First-principles data

When Sc3C2 (space group R-3c) is calculated with AM05 (remark: doubtful: it includes the strain energy of another functional's geometry), the energy relative to the P-3m1 structure is 17.48 meV/atom.